Computed values

γ-lead tetragermanate, ε = +3.6% along [100], all other strain components zero | evGW0@PBEsol | calculated Eg: 5.32 eV
BaYLiSSe2 (space group Cmcm, no. 63) | DFT-HSE06 | calculated Eg: 2.42 eV
Ca4FeNi2C5 (space group C2/m, no. 12), biaxially strained by +3% in the (001) plane, cell otherwise fixed | DFT-HSE06 (remark: not the ground state) | calculated Eg: 0.00 eV
In2Ga3As5 (space group Imm2), +2% biaxial strain in the (001) plane | evGW0@r²SCAN | calculated Eg: 0.62 eV; vs lab value: Ga0.6In0.4As (alloy, F-43m): band gap 0.9 eV (polycrystal, direct, n-type, extrapolated to 0 K, optical absorption)